First-principles data

Pd20Ag3Au (I4/mmm, tetragonal) by HSE03 => near-Fermi-level density of states (DOS, window half-width ≈ 0.4 eV) 1.042 states/eV per atom
CaLaInSn (F-43m, cubic) by GGA-PBEsol => near-Fermi-level density of states (DOS, window half-width ≈ 0.4 eV) 0.672 states/eV per atom
Y2AgGa9 (P4/mmm, tetragonal), neutral antisite Ag on the Y sublattice (Ag_Y), 24-atom cell by r²SCAN => near-Fermi-level density of states (DOS, window half-width ≈ 0.4 eV) 0.341 states/eV per atom
Pt3Ge (C2/m, monoclinic) by MS-PBEl => near-Fermi-level density of states (DOS, window half-width ≈ 0.4 eV) 0.358 states/eV per atom